Relaxed structures from a DFT study of an ordered monolayer of the carboxylic acid C7H5F9O2 (R-COOH → RCOO* + ½ H2, R = 1H,1H,2H,2H-perfluorohexyl) on bare Co(0001)

They can include metastable forms, forms that only their symmetry keeps from distorting, and reference structures, such as a clean host or a free molecule. Many lattices were held, and may come from another functional. Learned potentials proposed many of the starting structures, and made any amorphous part.

A slab (14 C, 40 Co, 18 F, 8 H and 4 O atoms, net moment 66.4 μB), relaxed in rev-vdW-DF2 with the first 20 atoms held:
84
Lattice="1.2316 10.6666 0 -4.9267 0 0 0 0 36" pbc="T T F"
Co -2.463 1.422 1
Co 0 1.422 1
Co -3.695 3.555 1
Co -1.232 3.555 1
Co -2.463 5.689 1
Co 0 5.689 1
Co -3.695 7.822 1
Co -1.232 7.822 1
Co -2.463 9.955 1
Co 0 9.955 1
Co -3.695 0.711 3.001
Co -1.232 0.711 3.001
Co -2.463 2.844 3.001
Co 0 2.844 3.001
Co -3.695 4.978 3.001
Co -1.232 4.978 3.001
Co -2.463 7.111 3.001
Co 0 7.111 3.001
Co -3.695 9.244 3.001
Co -1.232 9.244 3.001
Co -2.462 1.44 5.03
Co 0.005 1.423 5.013
Co -1.242 3.549 5.031
Co -2.472 5.693 5.036
Co 0.014 5.685 5.026
Co -3.691 7.841 5.03
Co -1.231 7.837 5.027
Co -2.462 9.944 5.043
Co 0.005 9.945 5.049
Co -3.674 3.572 5.066
Co -3.709 0.722 6.934
Co -1.219 0.717 6.928
Co -0.004 2.842 6.922
Co -1.227 4.985 6.927
Co -2.447 7.108 6.934
Co -0.005 7.103 6.921
Co -3.694 9.222 7.039
Co -1.234 9.273 7.022
Co -2.448 2.827 7.062
Co -3.702 4.996 7.062
O -2.533 2.905 9.029
O -3.727 4.829 9.025
O -3.847 8.972 8.994
O -1.099 9.562 8.953
C -3.179 3.838 9.618
C -0.031 9.225 9.57
C -3.343 3.713 11.112
C -0.121 9.083 11.068
H -1.676 10.605 11.142
H 0.193 5.383 11.229
H -4.047 2.875 11.275
H -0.746 8.192 11.262
H -2.385 3.393 11.549
H 0.877 8.896 11.484
H -1.313 0.502 11.711
C -0.777 10.315 11.708
C -3.866 4.985 11.778
H -3.093 5.769 11.795
F -2.209 9.069 13.128
C -1.184 10.001 13.134
F -0.432 3.792 13.18
C -4.293 4.68 13.198
F -4.041 1.039 13.304
F -0.93 6.436 13.371
F -1.943 1.543 13.841
F -0.131 9.437 13.816
C -2.907 0.575 13.935
F -3.268 4.068 13.882
F -3.743 6.869 13.91
C 0.188 5.935 14.002
C -3.228 0.35 15.447
C -0.143 5.715 15.512
F -2.986 10.086 15.548
F -1.151 4.804 15.609
F 0.154 2.181 15.674
F -1.661 7.566 15.732
F -3.962 5.228 16.145
F -0.877 10.551 16.077
C -3.69 1.611 16.246
F -2.698 2.52 16.325
C -0.582 6.988 16.302
F 0.423 7.885 16.364
F -4.022 1.221 17.499
F -0.909 6.616 17.561

A slab (14 C, 40 Co, 18 F, 8 H and 4 O atoms, net moment 66.5 μB), relaxed in rev-vdW-DF2 with the first 20 atoms held:
84
Lattice="1.2316 10.6666 0 -4.9267 0 0 0 0 36" pbc="T T F"
Co -2.463 1.422 1
Co 0 1.422 1
Co -3.695 3.555 1
Co -1.232 3.555 1
Co -2.463 5.689 1
Co 0 5.689 1
Co -3.695 7.822 1
Co -1.232 7.822 1
Co -2.463 9.955 1
Co 0 9.955 1
Co -3.695 0.711 3.001
Co -1.232 0.711 3.001
Co -2.463 2.844 3.001
Co 0 2.844 3.001
Co -3.695 4.978 3.001
Co -1.232 4.978 3.001
Co -2.463 7.111 3.001
Co 0 7.111 3.001
Co -3.695 9.244 3.001
Co -1.232 9.244 3.001
Co 0.022 1.423 5.029
Co -1.233 3.551 5.026
Co -2.472 5.683 5.035
Co -3.707 7.823 5.029
Co -1.219 7.819 5.026
Co -2.464 9.973 5.032
Co -0.001 9.962 5.011
Co -2.481 1.44 5.059
Co -3.674 3.58 5.057
Co 0.022 5.701 5.067
Co -1.215 0.691 6.914
Co 0.021 2.85 6.927
Co -1.227 4.984 6.924
Co -2.457 7.133 6.918
Co -3.695 9.241 6.935
Co -1.234 9.254 6.934
Co -2.421 2.835 7.036
Co -3.702 0.691 7.064
Co -3.687 4.989 7.08
Co -0.02 7.142 7.058
O -3.534 0.729 9.034
O -2.129 2.501 8.95
O -3.664 5.202 9.044
O 0.065 7.122 9.027
C -2.723 1.554 9.576
C -4.182 6.219 9.623
C -2.395 1.386 11.038
H -1.362 0.992 11.089
C -3.954 6.35 11.11
H -3.598 8.508 11.103
H -1.879 3.488 11.26
H -2.924 6.018 11.315
H -3.065 0.639 11.483
H 0.312 5.627 11.621
H -0.325 8.047 11.573
C 0.734 7.763 11.657
C -2.482 2.726 11.777
H -3.525 3.076 11.805
C -3.784 7.797 13.117
F -0.627 2.286 13.195
C -1.982 2.586 13.199
F -2.43 7.508 13.224
F -3.224 10.093 13.253
F -1.399 4.853 13.475
F -0.403 9.519 13.643
F -2.618 1.547 13.832
F 0.466 6.821 13.811
C 0.899 9.15 13.849
F -3.495 4.26 13.903
C -2.187 3.879 14.042
C -3.748 9.141 15.391
F -4.506 0.818 15.604
C -1.873 3.798 15.569
F -2.443 8.795 15.591
F -0.571 3.426 15.73
F -1.329 6.118 15.877
F 0.378 8.216 15.992
F -1.608 0.148 16.124
F -2.679 2.858 16.141
C 0.933 10.483 16.146
C -2.085 5.12 16.375
F -3.382 5.496 16.353
F -3.613 10.324 17.435
F -1.722 4.897 17.659

A slab (14 C, 40 Co, 18 F, 8 H and 4 O atoms, net moment 65.7 μB), relaxed in rev-vdW-DF2 with the first 20 atoms held:
84
Lattice="-7.39 -4.2666 0 1.2317 -6.3999 0 0 0 36" pbc="T T F"
Co -6.158 -9.244 1
Co -4.927 -7.111 1
Co -2.463 -7.111 1
Co -6.158 -4.978 1
Co -3.695 -4.978 1
Co -1.232 -4.978 1
Co -4.927 -2.844 1
Co -2.463 -2.844 1
Co 0 -2.844 1
Co -1.232 -0.711 1
Co -6.158 -7.822 3.001
Co -3.695 -7.822 3.001
Co -4.927 -5.689 3.001
Co -2.463 -5.689 3.001
Co 0 -5.689 3.001
Co -6.158 -3.555 3.001
Co -3.695 -3.555 3.001
Co -1.232 -3.555 3.001
Co -2.463 -1.422 3.001
Co 0 -1.422 3.001
Co -6.155 -9.263 5.049
Co -3.715 -9.246 5.032
Co -4.935 -7.09 5.038
Co -2.468 -7.113 5.008
Co -0.002 -7.092 5.02
Co -3.716 -4.988 5.039
Co -2.456 -2.851 5.027
Co -0.018 -2.85 5.022
Co -6.139 -4.967 5.073
Co -1.22 -4.961 5.055
Co -6.159 -7.819 6.923
Co -3.681 -7.821 6.938
Co -1.256 -7.823 6.927
Co -2.485 -5.694 6.923
Co -3.689 -3.548 6.931
Co -0.011 -1.422 6.915
Co -0.022 -5.709 7.022
Co -1.242 -3.528 7.048
Co -4.91 -9.933 7.061
Co -4.927 -5.716 7.105
O -0.312 -5.717 8.951
O -6.013 -3.591 9.011
O -1.163 -3.62 9.014
O -5.128 -5.669 9.097
C -0.797 -4.711 9.571
C -5.589 -4.613 9.652
H -1.867 -6.826 10.828
C -0.982 -4.841 11.057
C -5.592 -4.491 11.16
H -0.185 -6.843 11.392
H -1.851 -4.235 11.354
H -4.598 -4.101 11.445
H -6.316 -3.706 11.425
C -1.139 -6.306 11.475
H -6.808 -6.259 11.616
H -0.105 -4.395 11.561
H -5.053 -6.508 11.822
C -5.869 -5.782 11.947
C -1.644 -6.364 12.894
F -2.914 -5.816 12.943
F -1.949 -2.168 13.02
F -2.903 -8.384 13.051
C -6.021 -5.415 13.419
C -1.747 -7.802 13.502
F -7.165 -4.654 13.574
F -0.857 -5.587 13.714
F -4.973 -4.621 13.819
F -5.044 -7.446 14.152
F 0.151 -3.036 14.231
C -6.082 -6.6 14.433
C -1.699 -7.804 15.065
F -2.769 -3.782 15.258
F -1.648 -1.17 15.443
F -2.476 -6.785 15.523
F -4.728 -2.854 15.683
C -3.395 -2.705 15.785
C -5.978 -6.203 15.953
F -6.697 -5.076 16.21
F -4.677 -5.94 16.252
F -5.901 -8.511 16.623
C -6.458 -7.321 16.942
F -0.408 -3.188 16.927
F -3.082 -2.614 17.097
F -6.075 -6.982 18.194

A slab (7 C, 24 Co, 9 F, 4 H and 2 O atoms, net moment 39.8 μB), relaxed in rev-vdW-DF2 with the first 12 atoms held:
46
Lattice="-1.2317 6.3999 0 -4.9267 0 0 0 0 36" pbc="T T F"
Co -4.927 1.422 1
Co -2.463 1.422 1
Co -3.695 3.555 1
Co -1.232 3.555 1
Co -4.927 5.689 1
Co -2.463 5.689 1
Co -3.695 0.711 3.001
Co -1.232 0.711 3.001
Co -4.927 2.844 3.001
Co -2.463 2.844 3.001
Co -3.695 4.978 3.001
Co -1.232 4.978 3.001
Co -4.941 1.418 5.045
Co -2.447 1.413 5.043
Co -3.694 3.549 5.017
Co -1.231 3.575 5.041
Co -4.937 5.683 5.035
Co -2.442 5.698 5.076
Co -3.705 0.72 6.943
Co -2.477 2.849 6.947
Co -3.701 4.959 6.926
Co -4.924 2.832 6.952
Co -1.259 0.724 7.089
Co -1.211 4.963 7.07
O -1.503 0.387 9.033
O -1.274 5.06 9.033
C -2.119 5.828 9.611
H -3.145 4.597 10.949
C -2.469 5.469 11.038
H -2.651 0.714 11.238
H -1.567 5.088 11.537
F -5.273 1.897 11.567
C -1.948 0.142 11.863
C -0.991 1.12 12.514
H -3.755 6.065 12.67
F -2.699 2.724 12.839
F -4.928 0.448 13.213
F -5.233 3.981 13.339
C -1.711 2.063 13.529
C -0.852 3.133 14.268
F -2.293 1.273 14.484
F -2.651 4.677 14.725
F -4.777 2.514 14.953
C -1.616 4.025 15.304
F -5.678 4.944 15.792
F -2.085 3.285 16.33

A slab (7 C, 24 Co, 9 F, 4 H and 2 O atoms, net moment 39.9 μB), relaxed in rev-vdW-DF2 with the first 12 atoms held:
46
Lattice="-1.2317 6.3999 0 -4.9267 0 0 0 0 36" pbc="T T F"
Co -4.927 1.422 1
Co -2.463 1.422 1
Co -3.695 3.555 1
Co -1.232 3.555 1
Co -4.927 5.689 1
Co -2.463 5.689 1
Co -3.695 0.711 3.001
Co -1.232 0.711 3.001
Co -4.927 2.844 3.001
Co -2.463 2.844 3.001
Co -3.695 4.978 3.001
Co -1.232 4.978 3.001
Co -4.926 1.408 5.046
Co -3.694 3.562 5.027
Co -1.227 3.553 5.021
Co -2.46 5.696 5.038
Co -2.465 1.414 5.056
Co -4.913 5.704 5.059
Co -4.932 2.855 6.95
Co -1.2 4.952 6.939
Co -1.251 0.697 7.021
Co -2.449 2.846 6.952
Co -3.668 4.954 6.99
Co -3.725 0.749 7.05
O -2.869 6.022 8.763
O -3.636 0.627 9.063
C -3.903 6.33 9.49
H -4.523 4.771 10.745
C -3.969 5.721 10.871
H -2.957 5.445 11.202
H -4.319 0.705 11.42
F -1.986 2.019 11.537
C -3.475 0.185 11.898
C -2.553 1.216 12.514
H -5.101 5.965 12.715
F -4.269 2.804 12.868
F -1.505 0.59 13.167
F -1.891 4.068 13.353
C -3.273 2.138 13.544
C -2.412 3.206 14.283
F -3.842 1.33 14.492
F -4.212 4.731 14.8
F -1.393 2.587 14.944
C -3.16 4.077 15.347
F -2.291 4.995 15.829
F -3.6 3.32 16.372

A slab (7 C, 24 Co, 9 F, 4 H and 2 O atoms, net moment 39.8 μB), relaxed in rev-vdW-DF2 with the first 12 atoms held:
46
Lattice="-1.2317 6.3999 0 -4.9267 0 0 0 0 36" pbc="T T F"
Co -4.927 1.422 1
Co -2.463 1.422 1
Co -3.695 3.555 1
Co -1.232 3.555 1
Co -4.927 5.689 1
Co -2.463 5.689 1
Co -3.695 0.711 3.001
Co -1.232 0.711 3.001
Co -4.927 2.844 3.001
Co -2.463 2.844 3.001
Co -3.695 4.978 3.001
Co -1.232 4.978 3.001
Co -4.94 1.417 5.042
Co -2.449 1.414 5.038
Co -3.694 3.55 5.013
Co -1.231 3.575 5.039
Co -4.939 5.681 5.034
Co -2.444 5.698 5.071
Co -3.703 0.715 6.941
Co -4.923 2.832 6.946
Co -2.48 2.844 6.942
Co -3.711 4.96 6.92
Co -1.253 0.726 7.072
Co -1.222 4.956 7.067
O -1.466 0.441 9.008
O -1.42 4.974 9.026
C -2.194 5.82 9.593
H -3.552 3.672 10.554
C -2.578 5.579 11.03
H -1.917 3.51 11.244
C -2.849 4.089 11.297
H -3.458 6.197 11.257
H -1.755 5.928 11.676
F -4.59 1.845 12.445
C -3.474 3.934 12.666
F -4.753 4.48 12.657
F -2.431 1.81 12.928
C -3.606 2.468 13.178
F -2.745 4.625 13.609
F -0.623 0.574 14.67
C -3.921 2.339 14.707
F -4.668 6.395 14.842
F -4.925 3.206 15.029
C -4.355 0.921 15.193
F -2.801 2.672 15.41
F -4.465 0.936 16.54

A slab (7 C, 28 Co, 9 F, 4 H and 2 O atoms, net moment 46.1 μB), relaxed in rev-vdW-DF2 with the first 14 atoms held:
50
Lattice="-6.1583 2.1333 0 -4.9267 -4.2666 0 0 0 36" pbc="T T F"
Co -7.39 -2.844 1
Co -4.927 -2.844 1
Co -8.622 -0.711 1
Co -6.158 -0.711 1
Co -3.695 -0.711 1
Co -1.232 -0.711 1
Co -4.927 1.422 1
Co -6.158 -3.555 3.001
Co -9.853 -1.422 3.001
Co -7.39 -1.422 3.001
Co -4.927 -1.422 3.001
Co -2.463 -1.422 3.001
Co -6.158 0.711 3.001
Co -3.695 0.711 3.001
Co -7.418 -2.848 5.043
Co -4.934 -2.844 5.017
Co -8.63 -0.689 5.038
Co -6.163 -0.712 5.023
Co -1.249 -0.72 5.041
Co -4.92 1.417 5.041
Co -3.684 -0.698 5.078
Co -6.142 -3.547 6.932
Co -9.873 -1.416 6.945
Co -7.385 -1.429 6.944
Co -4.952 -1.429 6.948
Co -6.165 0.711 6.95
Co -2.461 -1.441 7.064
Co -3.714 0.73 7.079
O -2.476 -1.324 9.015
O -3.604 0.64 9.042
C -2.967 -0.307 9.614
F -5.695 -0.763 11.073
C -2.677 -0.192 11.09
H -1.797 0.475 11.167
H -2.366 -1.172 11.465
H -4.208 1.31 11.454
C -3.794 0.412 11.938
C -4.936 -0.543 12.208
F -4.477 -1.784 12.616
F -7.918 -0.965 12.586
H -3.384 0.707 12.913
F -6.307 1.246 12.947
C -5.873 0.001 13.333
C -7.122 -0.856 13.693
F -6.721 -2.109 14.069
F -5.129 0.145 14.477
F -2.275 -1.173 14.583
C -8.02 -0.301 14.848
F -9.107 -1.097 14.963
F -7.355 -0.303 16.021

A slab (7 C, 28 Co, 9 F, 4 H and 2 O atoms, net moment 46.2 μB), relaxed in rev-vdW-DF2 with the first 14 atoms held:
50
Lattice="-6.1583 2.1333 0 -4.9267 -4.2666 0 0 0 36" pbc="T T F"
Co -7.39 -2.844 1
Co -4.927 -2.844 1
Co -8.622 -0.711 1
Co -6.158 -0.711 1
Co -3.695 -0.711 1
Co -1.232 -0.711 1
Co -4.927 1.422 1
Co -6.158 -3.555 3.001
Co -9.853 -1.422 3.001
Co -7.39 -1.422 3.001
Co -4.927 -1.422 3.001
Co -2.463 -1.422 3.001
Co -6.158 0.711 3.001
Co -3.695 0.711 3.001
Co -7.377 -2.852 5.036
Co -8.625 -0.715 5.026
Co -6.148 -0.712 5.037
Co -3.71 -0.716 5.037
Co -1.231 -0.697 5.037
Co -4.927 1.439 5.032
Co -4.943 -2.847 5.085
Co -7.381 -1.417 6.945
Co -2.432 -1.422 6.93
Co -3.712 0.727 6.941
Co -9.827 -1.419 7.007
Co -4.906 -1.413 7.047
Co -6.143 0.693 6.952
Co -6.211 -3.574 7.063
O -4.171 -2.376 8.753
O -6.061 -3.563 9.076
C -4.983 -3.066 9.503
C -4.522 -3.345 10.912
H -10.227 -2.221 10.88
H -3.718 -2.646 11.178
F -6.474 -1.211 11.275
H -1.605 0.399 11.553
C -5.645 -3.352 11.952
C -6.036 -1.948 12.364
H -5.318 -3.882 12.858
F -8.256 -2.575 12.916
F -4.946 -1.269 12.88
F -8.205 0.148 12.892
C -7.164 -1.926 13.441
C -7.635 -0.524 13.941
F -6.564 0.197 14.386
F -6.726 -2.637 14.528
F -9.764 -1.29 14.775
C -8.685 -0.54 15.102
F -2.936 -1.405 15.329
F -8.144 -1.027 16.237

A slab (7 C, 28 Co, 9 F, 4 H and 2 O atoms, net moment 46.1 μB), relaxed in rev-vdW-DF2 with the first 14 atoms held:
50
Lattice="-6.1583 2.1333 0 -4.9267 -4.2666 0 0 0 36" pbc="T T F"
Co -7.39 -2.844 1
Co -4.927 -2.844 1
Co -8.622 -0.711 1
Co -6.158 -0.711 1
Co -3.695 -0.711 1
Co -1.232 -0.711 1
Co -4.927 1.422 1
Co -6.158 -3.555 3.001
Co -9.853 -1.422 3.001
Co -7.39 -1.422 3.001
Co -4.927 -1.422 3.001
Co -2.463 -1.422 3.001
Co -6.158 0.711 3.001
Co -3.695 0.711 3.001
Co -7.376 -2.853 5.042
Co -8.617 -0.707 5.016
Co -6.146 -0.711 5.044
Co -3.712 -0.72 5.038
Co -1.233 -0.691 5.043
Co -4.927 1.429 5.02
Co -4.949 -2.829 5.078
Co -9.832 -1.44 6.933
Co -7.397 -1.41 6.947
Co -2.453 -1.434 6.943
Co -3.694 0.722 6.941
Co -6.15 0.711 6.955
Co -6.176 -3.569 7.082
Co -4.908 -1.406 7.073
O -6.06 -3.484 9.047
O -4.74 -1.645 9.017
C -5.303 -2.625 9.614
C -4.994 -2.829 11.08
F -7.23 -0.739 11.118
H -4.611 -3.859 11.179
H -4.197 -2.137 11.373
H -7.068 -3.256 11.62
C -6.204 -2.701 12.015
C -6.633 -1.268 12.248
F -5.551 -0.455 12.542
F -2.484 -1.227 12.73
H -5.944 -3.134 12.991
F -8.759 -1.876 13.113
C -7.642 -1.144 13.437
C -8.096 0.296 13.827
F -7.009 1.019 14.234
F -7.071 -1.706 14.549
F -4.13 -2.407 14.653
C -2.997 -1.74 14.974
F -3.305 -0.435 15.156
F -8.668 -0.103 16.129
